gold silver chloride (AuAgCl₆) (P312, no. 149), [0001]–[1-100] shear strain: +3.38% by r2SCAN (remark: without LO-TO splitting) → ω_max(Γ) 305 cm^-1
Gd₂AsO₂ (I4/mmm, no. 139) by PBEsol → V/N 18.2 Å3/atom
Ga₃PSb₂ (P3m1, no. 156), at p = 1 GPa by HSE06 → calculated VBM–CBM gap 0.00 eV
strontium barium lead sulfide (Sr₂BaPbS₄) (P2/m, no. 10) by PET-OMAD-S (machine-learned potential) → bulk modulus K 50 GPa
Pb₃HgSe₃Te (R3m, no. 160) by PBEsol (remark: without LO-TO splitting) → ω_max(Γ) 139 cm^-1
TaGa (P21/m) by rMS-RPBEl → density of electronic states g(E) within roughly 0.4 eV on either side of the Fermi level 0.262 states/eV per atom
Hg2AlGa3Se4 (Cm) by PBEsol → directionally averaged hole effective mass (harmonic mean) 0.393 mₑ, highest Γ-point phonon frequency of the simulation cell 396.9 cm^-1, energy relative to the composition-weighted average of HgGa₂Se₂ and HgAl₂Se₂ in their C2/m forms -5.680 meV/atom
GaPSSe₃ (P1, no. 1) by PET-OMat-S+D3(BJ) (machine-learned potential) → lowest optical-branch frequency at the BZ center (negative for an imaginary mode) 60.07 cm^-1
Sc3NiAl3Si2 (P-62m) by MACE-MPA-0 (machine-learned potential) (remark: without LO-TO splitting) → ω_max(Γ) 336 cm^-1
TiW2TaSi4 (Pmm2) by HSE06 (remark: doubtful) → density of electronic states g(E) within roughly 0.2 eV on either side of the Fermi level 0.379 states/eV per atom
ordered AlP₀.₆As₀.₄ (R3m, no. 160) by PBEsol → C13 43.14 GPa, C33 155.8 GPa, C44 37.89 GPa, isotropic Poisson ratio (VRH) 0.273, empirical Vickers hardness estimate 6.509 GPa, polycrystalline longitudinal sound velocity 6.863 km s⁻¹
W2SnS5Te (Cm) by r2SCAN → directionally averaged hole effective mass (harmonic mean) 0.531 mₑ